Calculations on the Si atom jump along Si(1+)–O–Si(3+) (across 29, θ(Si–O–Si) = 144°) in Si(110)/SiO$_2$ interface model C at a strain of +3.2% with HSE06 (VASP, on relaxed structures, arrangements: 3, force limit: 0.02, test path: True) yield a migration barrier of 2.23 eV.